## Ni₁₂Gd₂As₇ [P6̄]
r²SCAN results
density of states within about 0.4 eV of the Fermi level: 0.565 states/eV per atom
spin polarisation near the Fermi level: -4.21 %
largest spin moment on one atom: 7.107 μB

## Ga₂Mo₃TiC₂ [P3m1], neutral Ga-on-Mo antisite defect (site 3 of 3), 32-atom cell
HSE06 results
density of states within about 0.4 eV of the Fermi level: 0.345 states/eV per atom

## UCoGa5 [P4/mmm], neutral Ga vacancy (12-fold site), 28-atom cell
LDA results
density of states within about 0.4 eV of the Fermi level: 1.049 states/eV per atom
net spin moment of the cell: 0.000 μB
largest spin moment on one atom: 0.000 μB

## Co₇Ti₄Ge₆ [Im3̄m], Li on the Ti site, 1 in 8
r²SCAN+SOC results
density of states within about 0.4 eV of the Fermi level: 0.513 states/eV per atom